Calculated properties

V_O at the 180° (010) DW in polar o-phase HfO$_{2}$ (Pca2_1), Pbca-type wall with reversed tetragonal displacements and in-register polar layers, defect of charge +2 at fractional coordinates (0.25, 0.25, 0.25) of the nonpolar parent, 4-fold oxygen site, wall area per defect 53 Å² | LDA on r²SCAN+rVV10 geometries (remark: not checked against measurements; uncorrected for its images' field, which can attract the wall) | binding energy to the wall (positive if they attract) -0.005 eV | size of its energy difference between the two domains 0.001 eV
F-covered TiN(100) at a coverage of 16.8 F atoms/nm², starting from the clean surface, 0.71 nm² slab cell | rev-vdW-DF2//r²SCAN+rVV10 (remark: a rebuilt layer, which a real surface needn't reach; the slab may be too thin) | work function 5.95 eV | change in work function from the unmodified surface 2.76 eV
c-Si, interstitial palladium, charge 0, atom: Si with 4 Si at 2.33 to 2.41 Å and 1 Pd at 2.48 Å, 2.5 Å from the defect | r²SCAN ΔSCF (remark: such values missed their lab check; one k-point can split like atoms by about 0.3 eV; the frozen core may make Si's shifts 10 to 20% too large) | core-level Si 2p binding-energy shift (relative to the perfect crystal) 0.08 eV | initial-state part of the Si 2p shift (relative to the perfect crystal) 0.14 eV | final-state (screening) part of the Si 2p shift (relative to the perfect crystal) -0.06 eV
ZnTe [F$\bar{4}$3m], interstitial hydrogen diffusion, path: the lowest for long-range travel, charge +1 | r2SCAN meta-GGA (remark: a rival form or path lies close; not checked against measurements) | lowest principal value of the saddle's elastic dipole less the ground state's orientation average (positive if it expands the crystal) -4.9 eV | middle principal value of the saddle's elastic dipole less the ground state's orientation average (positive if it expands the crystal) -1.0 eV | highest principal value of the saddle's elastic dipole less the ground state's orientation average (positive if it expands the crystal) -0.9 eV
neutral V atom interacting with a neutral Pt atom in vacuum, lowest state found, E$_{int}$/V$_{nn}$, with V$_{nn}$ the nuclear repulsion energy | scalar-relativistic r²SCAN (remark: not checked against measurements) | screening function (0.7 Å apart) 0.0192 | screening function (0.8 Å apart) 0.0125 | screening function (0.9 Å apart) 0.00827
fcc Rh Σ3(112)[1$\bar{1}$0] symmetrical tilt grain boundary with H solute, one segregated atom for every 0.71 nm² of boundary | RPBE (remark: the same calculation in r2SCAN missed its lab check) | segregation energy from an interstitial site in bulk Rh (negative if bound) (most stable site) -0.22 eV
a free-standing (001) film of 6 cation layers cut from polar orthorhombic (Pca21) HfO2, polar axis c, 1×2 cell, with 2 × (OH⁻ added on the positive face and H⁺ added on the negative face), doped with 1 Ce for Hf per 52 Å² cell, dopants in the outermost cation layer at the polarization's negative face | one-shot HSE06 on r²SCAN+rVV10 orbitals and geometries (remark: not checked against measurements) | solution energy (taking up fluorite CeO2 and giving off monoclinic HfO2) -0.480 eV per Ce
gas-phase reaction Zr(OMe)3(SMe) → Zr(OMe)3 + SMe | a collision-limit estimate on ωB97M-V//PBE0-D3(BJ) (remark: not checked against measurements) | log10 of an upper bound on the high-pressure rate constant in s⁻¹ (200 °C) -19.7 | log10 of an upper bound on the high-pressure rate constant in s⁻¹ (300 °C) -12.8 | log10 of an upper bound on the high-pressure rate constant in s⁻¹ (400 °C) -8.0